gaseous GeEtCl3 (name: trichloro(ethyl)germane) was studied in ωB97X-D3(BJ), where its Ge-C distance (center to ligand) equals 1.928 Å, its Ge-Cl distance (center to ligand) equals 2.131 Å, its smallest C-Ge-Cl angle equals 111 degrees, its largest C-Ge-Cl angle equals 112 degrees, its smallest Cl-Ge-Cl angle equals 107 degrees and its largest Cl-Ge-Cl angle equals 108 degrees.